With r2SCAN+rVV10 shifted to the HSE06 gap, we obtain for K$_{3}$Dy$_{2}$BiTe$_{6}$ in C2/m a refractive index n for 589 nm light polarised normal to (001) of 2.80, an index of refraction for b-polarized light (589 nm) of 3.18 and a refractive index n$_{a}$ at 589 nm of 3.18.

With r2SCAN shifted to the HSE06 gap, we obtain for BaCuF$_{6}$ in P-1 a refractive index n for 589 nm light polarised at 34° to the c axis of 2.02, a refractive index at 589 nm in a direction 40° from the a axis of 2.19 and a principal refractive index at 589 nm (39° from b) of 2.65.

Calculations on C$_{8}$H$_{6}$Br$_{2}$O$_{2}$ in P2$_{1}$/c with r2SCAN+rVV10 shifted to the HSE06 gap yield a refractive index at 589 nm for light polarized almost perpendicular to the bc plane of 1.73, an index of refraction for b-polarized light (589 nm) of 1.94 and a refractive index n for 589 nm light polarised at 3° to the c axis of 1.98.

With r2SCAN+U shifted to the HSE06 gap, we obtain for CuMnIrO6 in C2/c a refractive index n for 589 nm light polarised at 19° to the c axis of 3.68, an index of refraction for b-polarized light (589 nm) of 4.63 and a refractive index at 589 nm in a direction 17° from the a axis of 4.18.